Computed values

Task: estimate the B3LYP-D4/C-PCM result for the second transition state for cleavage of the Ga–As bond in the GaAs cluster model Ga(OH)2(H2O)-AsH2 by OH⁻ in water (4 further explicit waters, etchant at 1 mol/L, hydrolysis; at this point: H transfer).
Answer: interatomic distance r(Ga-As) for the bond to the departing group 4.052 Å and magnitude of the unstable-mode frequency 1168 cm⁻¹